Relaxed structures from a DFT study of interstitial H near the interface of Al2O3 on cation-terminated In0.5Ga0.5As(001)

They can include metastable forms and reference structures, such as a clean host or a free molecule. Learned potentials proposed many of the starting structures, and made any amorphous part.

A periodic cell (Al58As48Ga28H3In28O98, net moment 1 μB), relaxed in r2SCAN:
263
Lattice="11.849 0 0 0 11.7451 0 0.4268 0.5867 31.418" pbc="T T T"
In 6.55 5.625 0.023
In 0.475 0.115 0.061
Ga 9.116 3.135 0.105
O 7.892 10.598 0.131
Ga 2.678 3.312 0.238
In 11.454 6.604 0.276
In 6.151 0.068 0.454
Ga 8.994 9.279 0.847
Ga 2.928 9.178 0.865
As 4.401 4.747 1.508
As 7.666 1.817 1.657
As 10.276 4.716 1.662
As 7.552 7.472 1.741
As 1.698 1.671 1.822
As 1.568 7.473 1.83
As 10.565 10.786 1.881
As 4.443 10.64 2.007
In 0.07 3.223 3.115
In 5.941 3.277 3.07
Ga 9.04 0.373 3.219
Ga 3.129 6.088 3.181
Ga 8.902 6.082 3.238
In 6.02 8.968 3.275
In 0.1 9.123 3.31
Ga 3.025 0.357 3.391
As 1.714 4.64 4.619
As 7.656 10.547 4.611
As 4.48 1.809 4.708
As 10.329 1.847 4.706
As 7.538 4.638 4.684
As 4.355 7.599 4.723
As 10.314 7.582 4.663
As 1.704 10.555 4.785
In 6.056 0.253 6.114
Ga 3.059 3.226 6.145
In 0.117 6.132 6.089
Ga 8.976 9.085 6.117
In 11.907 0.319 6.154
Ga 8.941 3.238 6.17
In 5.996 6.145 6.162
Ga 3.046 9.087 6.215
As 7.607 1.737 7.622
As 1.689 1.767 7.613
As 4.4 4.681 7.63
As 10.348 4.7 7.59
As 1.663 7.602 7.62
As 7.601 7.643 7.601
As 4.439 10.568 7.615
As 10.32 10.555 7.598
Ga 8.992 6.175 9.041
Ga 3.054 0.287 9.06
Ga 8.97 0.272 9.078
In 6.01 3.213 9.085
In 11.924 3.225 9.079
Ga 3.035 6.144 9.071
In 6.004 9.092 9.097
In 11.901 9.076 9.067
As 4.411 1.745 10.544
As 10.335 1.742 10.543
As 1.66 4.713 10.547
As 7.637 4.712 10.507
As 4.404 7.587 10.535
As 1.662 10.556 10.498
As 10.331 7.603 10.564
As 7.608 10.557 10.553
Ga 2.997 9.057 11.933
In 6.046 0.318 12.021
In 11.927 0.256 12.003
Ga 3.033 3.233 11.964
Ga 8.988 3.254 11.982
In 6.057 6.164 12.004
Ga 8.946 9.063 12.008
In 11.935 6.158 12.069
As 4.383 10.511 13.33
As 1.659 1.789 13.423
As 4.454 4.659 13.419
As 7.628 1.846 13.469
As 10.343 4.669 13.532
As 7.609 7.619 13.539
As 1.656 7.678 13.526
As 10.296 10.532 13.45
Ga 3.061 12.004 14.733
Ga 3.133 6.176 14.826
Ga 8.978 0.321 14.869
In 5.957 9.162 14.896
In 5.966 3.21 15.003
In 11.903 3.156 15.015
Ga 8.968 6.11 15.02
In 11.79 9.064 15.021
As 1.986 4.51 16.231
As 1.606 10.708 16.22
As 4.529 1.433 16.306
As 7.406 10.838 16.283
As 4.482 7.567 16.383
As 10.365 1.591 16.494
As 7.639 4.57 16.514
As 10.274 7.57 16.581
H 1.087 5.319 17.189
Ga 2.822 8.99 17.418
Ga 8.689 9.198 17.451
Ga 3.146 2.826 17.654
In 6.415 6.464 17.803
In 0.435 0.515 18.025
Ga 8.881 2.851 17.998
O 1.459 7.964 18.201
In 6.096 0.415 18.302
O 7.351 8.206 18.377
O 1.636 2.165 18.586
In 11.858 6.358 18.553
O 7.878 1.514 18.926
O 4.388 3.321 18.953
H 9.655 3.745 19.005
O 2.819 10.007 19.088
O 8.76 10.178 19.125
O 3.484 6.042 19.51
O 4.327 0.71 19.592
Al 1.369 8.992 19.615
O 5.744 10.274 19.686
O 0.809 4.679 19.846
Al 4.653 4.831 19.791
O 6.157 5.811 19.802
Al 7.235 9.316 19.767
O 11.506 9.314 19.883
O 11.697 11.75 19.949
Al 1.195 3.003 20.085
Al 10.211 10.647 20.13
Al 4.049 10.79 20.137
Al 4.415 2.241 20.593
O 11.78 6.971 20.645
Al 8.061 1.479 20.749
O 11.509 2.509 20.814
O 6.317 2.191 20.903
Al 3.166 6.821 20.984
O 2.289 8.309 20.967
O 9.625 0.505 21.112
O 2.654 2.931 21.1
O 7.236 8.222 21.199
Al 0.538 5.514 21.348
O 4.815 4.021 21.382
Al 6.256 6.713 21.366
Al 11.021 8.389 21.431
O 8.61 3.104 21.5
O 9.603 9.59 21.453
Al 11.469 0.853 21.63
O 3.221 10.617 21.795
Al 10.341 3.291 21.946
Al 6.756 3.689 21.915
O 7.396 11.916 21.914
O 2.219 5.687 22.037
O 4.612 6.946 21.991
O 4.353 1.181 22.176
O 10.996 4.909 22.281
O 1.293 0.922 22.388
Al 3.132 4.077 22.447
O 6.976 5.44 22.375
O 9.907 7.431 22.532
Al 8.501 8.576 22.525
Al 2.202 9.248 22.483
Al 6.037 1.078 22.608
O 0.386 9.08 22.57
Al 9.029 11.48 22.803
Al 2.914 12.101 22.829
O 10.908 11.449 23.039
O 11.057 2.313 23.245
O 6.567 2.689 23.36
Al 10.307 6.045 23.517
O 1.638 3.756 23.599
O 4.212 4.743 23.705
O 2.933 8.11 23.65
O 8.571 9.977 23.701
Al 1.084 2.063 23.79
Al 3.84 6.553 23.792
O 8.877 1.166 23.945
O 7.614 7.697 23.854
Al 11.867 10.262 23.856
Al 7.297 5.993 24.064
O 1.858 10.356 24.09
O 8.979 5.189 24.263
O 2.839 1.307 24.355
O 11.798 6.371 24.445
O 6.213 12.197 24.375
Al 7.373 1.77 24.605
Al 1.22 5.107 24.736
O 5.31 6.792 24.746
Al 10.352 1.669 24.893
Al 8.201 8.941 25.118
Al 2.452 8.989 25.112
O 12.131 1.436 25.23
Al 5.073 4.661 25.257
O 6.833 4.78 25.267
O 2.672 5.931 25.256
O 11.06 9.566 25.252
O 6.379 9.54 25.407
O 9.508 7.568 25.561
Al 8.568 4.135 25.717
Al 11.443 7.779 25.712
O 10.271 3.349 25.777
Al 3.726 1.469 25.885
Al 5.43 8.147 25.901
Al 6.105 11.222 25.855
O 4.66 3.031 25.975
O 7.863 2.512 26.075
O 1.286 8.318 26.219
O 3.769 8.751 26.238
O 9.781 0.492 26.272
O 1.067 4.297 26.313
O 4.6 11.805 26.538
O 8.619 9.696 26.713
Al 10.313 10.504 26.713
Al 0.772 1.046 26.846
O 4.565 5.36 26.923
Al 2.654 5.101 27.026
O 2.426 1.49 27.125
Al 11.446 3.661 27.09
Al 9.411 6.644 27.06
O 11.176 6.566 27.054
O 6.602 7.463 27.09
O 12.129 11.173 27.074
O 6.973 12.044 27.207
O 8.767 5.029 27.264
Al 8.489 1.263 27.366
Al 2.633 8.091 27.611
Al 4.891 3.66 27.745
O 11.576 2.065 27.87
O 1.949 6.447 27.988
Al 7.656 8.824 28.048
Al 5.631 6.326 28.142
O 3.135 3.806 28.216
O 10.848 9.445 28.22
O 4.193 7.552 28.429
Al 5.441 12.101 28.356
O 4.945 2.087 28.476
O 8.845 2.65 28.545
O 6.306 4.605 28.483
Al 12.139 6.2 28.453
O 8.893 7.453 28.473
O 6.085 9.703 28.454
Al 12.235 10.413 28.632
Al 8.051 4.207 28.727
O 11.772 4.49 28.687
O 1.983 9.519 28.699
Al 3.11 1.951 28.761
O 9.258 12.031 28.814
O 3.737 11.897 29.146
Al 10.566 1.415 29.225
Al 5.218 8.561 29.446
Al 10.018 8.466 29.468
O 8.461 9.487 29.535
O 11.458 7.176 29.684
O 11.762 11.773 29.725
O 6.218 7.111 29.753
Al 3.048 10.471 29.768
Al 8.093 11.147 29.789
O 6.541 12.023 29.831
O 1.744 2.128 29.917
Al 0.658 3.532 30.02
O 8.353 4.743 30.439
O 10.912 2.675 30.573
O 4.202 9.381 30.596
H 4.147 3.252 30.689
O 1.506 4.652 31.065
O 10.483 8.809 31.187
O 2.153 10.78 31.25

A periodic cell (Al58As48Ga28H3In28O98, charge -1), relaxed in r2SCAN:
263
Lattice="11.849 0 0 0 11.7451 0 0.4268 0.5867 31.418" pbc="T T T"
In 6.532 5.641 0.02
In 0.467 0.121 0.065
Ga 9.1 3.145 0.097
O 7.879 10.605 0.128
Ga 2.672 3.32 0.243
In 11.432 6.622 0.273
In 6.138 0.078 0.453
Ga 2.917 9.186 0.861
Ga 8.98 9.289 0.852
As 4.391 4.756 1.511
As 7.656 1.827 1.654
As 10.265 4.724 1.656
As 7.541 7.481 1.745
As 1.688 1.681 1.826
As 1.554 7.484 1.826
As 10.556 10.791 1.884
As 4.432 10.647 2.005
In 0.06 3.237 3.125
In 5.934 3.287 3.079
Ga 9.031 0.382 3.225
Ga 3.115 6.099 3.188
Ga 8.896 6.09 3.245
In 6.011 8.981 3.287
In 0.092 9.131 3.323
Ga 3.017 0.365 3.398
As 1.701 4.657 4.629
As 7.648 10.559 4.62
As 4.475 1.816 4.714
As 10.32 1.856 4.71
As 7.533 4.648 4.689
As 4.345 7.608 4.726
As 10.308 7.587 4.674
As 1.697 10.565 4.793
In 6.05 0.263 6.138
In 0.111 6.147 6.126
Ga 8.968 9.092 6.134
In 11.902 0.332 6.17
Ga 3.053 3.24 6.155
Ga 8.935 3.246 6.186
In 5.992 6.158 6.174
Ga 3.038 9.095 6.233
As 7.605 1.748 7.641
As 1.685 1.786 7.618
As 4.398 4.692 7.634
As 10.336 4.703 7.612
As 1.667 7.616 7.649
As 7.594 7.651 7.616
As 4.434 10.572 7.63
As 10.316 10.563 7.604
Ga 3.047 0.303 9.074
Ga 8.973 0.276 9.1
In 6.004 3.231 9.108
In 11.93 3.241 9.111
Ga 3.049 6.151 9.108
Ga 8.98 6.18 9.073
In 5.99 9.09 9.128
In 11.897 9.099 9.098
As 7.611 4.73 10.544
As 1.657 10.592 10.513
As 10.343 1.744 10.562
As 4.402 1.761 10.555
As 1.652 4.739 10.57
As 4.391 7.61 10.58
As 10.34 7.598 10.572
As 7.605 10.561 10.564
In 6.046 0.334 12.031
Ga 3.019 3.251 11.987
Ga 8.991 3.26 11.997
Ga 2.896 9.035 11.992
Ga 8.958 9.059 12.012
In 11.932 0.27 12.059
In 6.027 6.178 12.077
In 12.012 6.263 12.135
As 4.372 10.522 13.307
As 1.667 1.82 13.472
As 7.67 1.81 13.479
As 4.46 4.61 13.456
As 10.378 4.688 13.493
As 10.324 10.484 13.475
As 1.829 7.57 13.631
As 7.662 7.601 13.569
In 5.987 9.184 14.838
Ga 3.089 12.014 14.752
Ga 9.013 0.283 14.87
In 11.881 8.946 14.931
In 6.011 3.189 15.015
In 11.894 3.21 15.042
Ga 9.057 6.075 15.062
Ga 3.653 5.583 15.57
As 1.572 10.713 16.174
As 4.497 1.482 16.329
As 7.468 10.774 16.287
As 4.563 7.692 16.434
As 10.373 1.577 16.483
As 1.655 4.637 16.539
As 7.704 4.555 16.515
H 4.656 4.725 16.527
As 10.416 7.49 16.639
Ga 2.869 9.092 17.384
Ga 8.781 9.133 17.479
Ga 3.037 2.899 17.636
In 6.45 6.464 17.774
In 0.425 0.478 18.007
Ga 8.9 2.831 17.986
O 1.542 7.999 18.156
In 6.09 0.405 18.252
In 0.456 6.209 18.299
O 7.465 8.15 18.414
O 1.639 2.061 18.641
O 7.856 1.515 18.916
O 4.317 3.308 18.958
H 9.683 3.678 19.026
O 2.805 10.046 19.084
O 8.763 10.202 19.107
O 3.388 6.02 19.498
O 4.365 0.694 19.607
Al 1.369 8.995 19.579
Al 7.251 9.305 19.747
O 5.74 10.232 19.66
O 0.744 4.623 19.768
Al 4.599 4.834 19.752
O 6.091 5.828 19.774
O 11.515 9.336 19.83
O 11.668 11.76 19.949
Al 1.168 2.953 20.079
Al 10.205 10.647 20.114
Al 4.06 10.781 20.13
O 11.8 6.959 20.473
Al 4.386 2.249 20.563
Al 8.033 1.487 20.732
O 11.483 2.502 20.829
O 6.293 2.21 20.899
O 2.284 8.324 20.942
Al 3.125 6.817 20.975
O 9.594 0.502 21.114
O 2.615 2.933 21.105
Al 0.489 5.515 21.244
O 7.217 8.219 21.194
Al 6.221 6.718 21.335
Al 11.025 8.347 21.329
O 4.779 4.04 21.361
O 9.608 9.547 21.402
O 8.586 3.107 21.498
Al 11.446 0.839 21.612
O 3.217 10.624 21.797
Al 10.315 3.29 21.941
Al 6.722 3.703 21.895
O 7.366 11.935 21.915
O 2.154 5.674 21.991
O 4.576 6.942 21.974
O 4.325 1.214 22.172
O 10.987 4.913 22.231
O 6.954 5.452 22.348
O 1.264 0.923 22.385
Al 3.1 4.087 22.426
O 9.916 7.401 22.472
Al 8.513 8.561 22.487
O 0.358 9.057 22.517
Al 2.178 9.254 22.46
Al 6.008 1.106 22.592
Al 8.998 11.505 22.798
Al 2.896 12.117 22.807
O 10.881 11.45 23.027
O 11.03 2.339 23.263
O 6.541 2.714 23.353
Al 10.309 6.033 23.479
O 1.631 3.753 23.606
O 2.902 8.106 23.63
O 4.185 4.76 23.688
O 8.57 9.973 23.663
Al 1.057 2.067 23.782
Al 3.829 6.567 23.779
O 7.623 7.695 23.832
Al 11.826 10.23 23.81
O 8.854 1.174 23.95
Al 7.306 5.992 24.03
O 1.807 10.335 24.067
O 8.979 5.181 24.236
O 6.187 0.473 24.368
O 2.817 1.29 24.352
O 11.777 6.365 24.438
Al 7.347 1.79 24.593
Al 1.207 5.109 24.724
O 5.29 6.812 24.733
Al 10.333 1.684 24.895
Al 8.192 8.946 25.089
Al 2.418 8.984 25.092
O 12.112 1.454 25.232
Al 5.058 4.677 25.237
O 6.822 4.8 25.245
O 11.039 9.559 25.233
O 2.653 5.942 25.25
O 6.367 9.551 25.386
O 9.49 7.571 25.554
Al 8.554 4.147 25.708
Al 11.42 7.772 25.7
O 10.252 3.36 25.789
Al 6.094 11.235 25.842
Al 3.713 1.473 25.872
Al 5.41 8.164 25.886
O 4.644 3.042 25.958
O 7.842 2.527 26.065
O 1.262 8.316 26.212
O 3.743 8.763 26.217
O 9.767 0.502 26.272
O 1.052 4.308 26.309
O 4.59 11.813 26.533
O 8.604 9.706 26.688
Al 10.302 10.509 26.691
Al 0.761 1.05 26.837
O 4.551 5.37 26.908
Al 2.637 5.111 27.015
O 2.415 1.497 27.118
Al 11.437 3.667 27.09
O 11.155 6.569 27.051
Al 9.391 6.655 27.054
O 6.58 7.48 27.08
O 12.116 11.176 27.061
O 6.964 12.052 27.199
O 8.737 5.046 27.254
Al 8.475 1.28 27.362
Al 2.614 8.099 27.596
Al 4.876 3.669 27.729
O 11.568 2.069 27.868
O 1.933 6.455 27.983
Al 7.637 8.844 28.027
Al 5.612 6.339 28.129
O 3.123 3.815 28.206
O 10.829 9.456 28.207
Al 5.43 12.105 28.347
Al 12.122 6.208 28.449
O 4.175 7.566 28.412
O 6.061 9.719 28.436
O 4.932 2.095 28.461
O 8.812 2.668 28.534
O 6.283 4.619 28.475
O 8.871 7.469 28.463
Al 12.221 10.417 28.619
Al 8.027 4.223 28.72
O 11.761 4.497 28.687
O 1.969 9.527 28.689
Al 3.098 1.959 28.753
O 9.247 12.053 28.818
O 3.724 11.905 29.139
Al 10.572 1.412 29.226
Al 5.202 8.573 29.431
Al 9.996 8.48 29.457
O 8.44 9.507 29.514
O 6.197 7.122 29.744
O 11.441 7.19 29.677
O 11.759 11.773 29.719
Al 3.033 10.48 29.761
Al 8.082 11.165 29.787
O 6.527 12.033 29.827
O 1.732 2.133 29.91
Al 0.65 3.538 30.019
O 8.337 4.758 30.43
O 10.902 2.68 30.566
O 4.188 9.389 30.585
H 4.134 3.253 30.688
O 1.501 4.657 31.061
O 10.46 8.824 31.175
O 2.143 10.788 31.244

A periodic cell (Al58As48Ga28H3In28O98, charge -1), relaxed in r2SCAN:
263
Lattice="11.849 0 0 0 11.7451 0 0.4268 0.5867 31.418" pbc="T T T"
In 6.539 5.654 0.016
In 0.482 0.141 0.058
Ga 9.112 3.162 0.098
O 7.883 10.615 0.133
Ga 2.678 3.341 0.242
In 11.459 6.621 0.271
In 6.151 0.095 0.461
Ga 8.992 9.3 0.843
Ga 2.923 9.2 0.85
As 4.404 4.771 1.514
As 7.671 1.843 1.658
As 10.277 4.737 1.66
As 7.552 7.494 1.74
As 1.702 1.696 1.824
As 1.571 7.497 1.828
As 10.566 10.808 1.876
As 4.44 10.657 2.003
In 0.074 3.248 3.125
In 5.948 3.303 3.08
Ga 9.047 0.396 3.223
Ga 3.134 6.115 3.189
Ga 8.907 6.107 3.241
In 6.023 8.994 3.281
In 0.104 9.149 3.312
Ga 3.03 0.378 3.396
As 1.721 4.667 4.628
As 7.662 10.572 4.617
As 4.489 1.829 4.713
As 10.337 1.867 4.713
As 7.548 4.663 4.69
As 4.364 7.62 4.731
As 10.321 7.606 4.667
As 1.71 10.577 4.79
In 6.066 0.278 6.133
In 0.128 6.164 6.108
Ga 8.986 9.11 6.131
In 11.917 0.341 6.171
Ga 3.07 3.249 6.159
Ga 8.952 3.262 6.182
In 6.008 6.169 6.179
Ga 3.054 9.11 6.227
As 1.703 1.789 7.625
As 7.62 1.764 7.636
As 4.414 4.701 7.642
As 10.364 4.721 7.599
As 1.673 7.635 7.641
As 7.616 7.666 7.614
As 4.449 10.586 7.626
As 10.331 10.578 7.613
Ga 3.065 0.303 9.082
Ga 8.988 0.302 9.103
In 6.024 3.237 9.115
In 11.94 3.248 9.102
Ga 3.048 6.166 9.091
Ga 9.015 6.199 9.06
In 6.019 9.116 9.118
In 11.914 9.112 9.106
As 7.667 4.731 10.521
As 4.417 7.611 10.547
As 1.666 10.602 10.537
As 4.424 1.755 10.56
As 10.359 1.768 10.569
As 1.679 4.73 10.564
As 10.355 7.617 10.586
As 7.625 10.584 10.565
Ga 3.043 3.237 11.991
Ga 9.018 3.281 12.025
In 6.084 6.189 12.012
Ga 3 9.074 11.959
Ga 8.972 9.097 12.027
In 6.064 0.335 12.052
In 11.953 0.319 12.081
In 11.964 6.172 12.107
As 4.378 10.544 13.34
As 4.503 4.648 13.4
As 1.656 1.877 13.521
As 7.657 1.857 13.49
As 7.618 7.659 13.531
As 10.335 10.542 13.475
As 10.356 4.71 13.58
As 1.684 7.688 13.554
Ga 3.209 6.169 14.806
Ga 3.043 12.017 14.771
Ga 9.004 0.321 14.895
In 5.945 9.172 14.899
In 5.995 3.221 15.032
Ga 9.015 6.223 15.051
In 11.799 9.054 15.092
In 11.882 3.259 15.179
As 1.686 10.63 16.249
As 4.551 1.429 16.31
As 2.053 4.628 16.345
As 7.41 10.83 16.274
As 4.498 7.558 16.361
As 7.692 4.582 16.509
As 10.413 1.535 16.565
As 10.346 7.56 16.666
H 1.624 5.671 17.359
Ga 8.708 9.171 17.421
Ga 2.848 8.899 17.568
Ga 3.169 2.814 17.664
In 6.417 6.463 17.777
Ga 8.787 2.733 17.98
O 1.432 7.839 18.033
In 0.55 0.369 18.069
In 11.169 5.004 18.103
In 6.072 12.079 18.307
O 7.358 8.198 18.379
O 1.659 2.108 18.593
O 7.819 1.425 18.947
O 4.414 3.29 18.965
O 3.289 9.918 18.961
H 9.478 3.616 19.085
O 8.772 10.174 19.09
O 3.533 6.014 19.462
O 4.352 0.707 19.617
Al 0.855 8.181 19.591
O 0.783 4.583 19.787
Al 4.691 4.805 19.775
O 6.194 5.784 19.789
O 11.301 9.203 19.829
Al 7.3 9.31 19.77
O 5.918 10.382 19.792
O 11.709 11.66 19.976
Al 1.222 2.925 20.1
Al 10.181 10.625 20.107
Al 4.158 10.764 20.146
Al 4.429 2.216 20.603
O 11.802 7.005 20.64
Al 8.046 1.452 20.76
O 11.514 2.457 20.81
O 2.212 8.258 20.806
O 6.318 2.183 20.938
Al 3.187 6.825 20.91
O 9.624 0.502 21.094
O 2.673 2.908 21.107
Al 0.546 5.503 21.231
O 7.242 8.204 21.202
Al 6.261 6.701 21.336
O 4.827 4.021 21.383
Al 10.916 8.397 21.446
O 8.613 3.092 21.506
O 9.53 9.648 21.501
Al 11.478 0.797 21.596
O 3.236 10.581 21.766
Al 10.35 3.266 21.93
Al 6.762 3.686 21.919
O 2.222 5.666 21.943
O 4.612 6.963 21.95
O 7.406 11.93 21.964
O 4.349 1.15 22.202
O 10.997 4.914 22.189
Al 2.154 9.222 22.313
O 1.291 0.913 22.38
Al 3.138 4.088 22.418
O 6.983 5.444 22.368
O 9.845 7.419 22.515
O 0.341 9.092 22.521
Al 6.032 1.085 22.627
Al 8.445 8.595 22.553
Al 9.031 11.467 22.798
Al 2.9 12.042 22.837
O 10.905 11.467 23.039
O 11.066 2.363 23.27
O 6.569 2.708 23.378
Al 10.319 6.017 23.45
O 2.872 8.102 23.545
O 1.65 3.765 23.584
O 4.203 4.774 23.68
Al 3.829 6.579 23.741
O 8.555 9.986 23.738
Al 1.088 2.068 23.772
Al 11.873 10.272 23.826
O 7.584 7.709 23.883
O 8.895 1.17 23.951
Al 7.332 5.993 24.042
O 1.852 10.38 24.024
O 8.998 5.189 24.243
O 6.217 0.473 24.399
O 2.831 1.297 24.354
O 11.778 6.368 24.413
Al 7.392 1.779 24.601
Al 1.217 5.115 24.709
O 5.266 6.816 24.738
Al 10.361 1.694 24.89
Al 2.436 8.991 25.015
Al 8.187 8.954 25.143
O 12.138 1.46 25.228
Al 5.067 4.715 25.234
O 2.658 5.956 25.231
O 11.059 9.584 25.23
O 6.836 4.82 25.263
O 6.372 9.566 25.426
O 9.495 7.596 25.569
Al 8.572 4.154 25.715
Al 11.428 7.79 25.679
O 10.27 3.37 25.789
Al 3.725 1.497 25.872
Al 5.415 8.168 25.884
Al 6.107 11.249 25.873
O 4.645 3.073 25.96
O 7.863 2.535 26.072
O 1.28 8.335 26.155
O 3.747 8.786 26.161
O 9.786 0.518 26.284
O 1.065 4.323 26.299
O 4.606 11.846 26.556
O 8.621 9.724 26.724
Al 10.319 10.525 26.694
Al 0.777 1.069 26.838
O 4.558 5.396 26.91
Al 2.648 5.135 27.001
O 11.176 6.594 27.041
O 2.429 1.52 27.123
Al 11.454 3.685 27.086
Al 9.411 6.671 27.062
O 6.605 7.492 27.077
O 12.13 11.196 27.061
O 6.978 12.072 27.226
O 8.763 5.058 27.258
Al 8.494 1.293 27.37
Al 2.625 8.136 27.547
Al 4.883 3.697 27.725
O 11.586 2.091 27.872
O 1.95 6.491 27.958
Al 5.627 6.357 28.119
Al 7.66 8.852 28.05
O 3.127 3.845 28.205
O 10.852 9.47 28.214
Al 12.146 6.235 28.437
O 4.194 7.611 28.367
Al 5.44 12.151 28.359
O 4.941 2.133 28.476
O 8.839 2.685 28.542
O 6.301 4.638 28.466
O 8.893 7.475 28.48
O 6.098 9.73 28.464
Al 0.388 10.441 28.618
Al 8.043 4.238 28.719
O 11.782 4.523 28.679
O 1.988 9.554 28.665
Al 3.107 1.991 28.755
O 9.256 12.069 28.832
Al 10.578 1.439 29.224
O 3.738 11.935 29.152
Al 5.207 8.587 29.425
Al 10.023 8.494 29.465
O 8.469 9.517 29.536
O 6.184 7.127 29.745
O 11.468 7.205 29.676
Al 3.045 10.5 29.75
O 11.773 11.799 29.717
Al 8.085 11.175 29.788
O 6.535 12.059 29.838
O 1.747 2.163 29.918
Al 0.661 3.566 30.017
O 8.345 4.772 30.433
O 10.915 2.707 30.567
O 4.189 9.4 30.578
H 4.145 3.288 30.687
O 1.508 4.686 31.065
O 10.486 8.829 31.186
O 2.147 10.799 31.233
